formula  space group  case  theory  electron effective mass [mₑ]
w-BN  -  -3% [0001] uniaxial strain  PBE  0.40
monoclinic NaOH  -  under biaxial strain of +2% in the (001) plane, other dimensions fixed  PBE+D4  0.47
Pb₄S₂TeSe  Pm  -  r2SCAN  0.29
SnGe₃Se₄  Pm  -  rev-vdW-DF2  0.22